DFT results

Formula & Symmetry & Functional & Mean atomic volume [A^3/atom] \\
\hline
HgSnSbP & Cc & r2SCAN+rVV10 & 29.3 \\